Computed values

Calculations on an F atom (bonded to 4 Hf of the surface) of reacted NF3 (split into NO (with O from the slab, with no bond to the surface) and 3 × F (on Hf)) on amorphous HfO2 surface at a coverage of 6.7 F atoms per nm² (coverage 0.84 × 10¹⁴ cm⁻²) with r²SCAN ΔSCF on r²SCAN+rVV10 geometries (remark: not checked against measurements; one small patch, and a learned potential made the glass; the surface is metastable, as it has a lower form; other products may be lower) yield an EB(F 1s) − EB(F 1s, F bonded to N in NF3 gas) of -3.52 eV, a F 1s CLS in the initial-state approximation, relative to F bonded to N in isolated NF3 molecules of -1.46 eV and a screening contribution to the F 1s binding energy shift with respect to F bound to N in gaseous NF3 of -2.06 eV.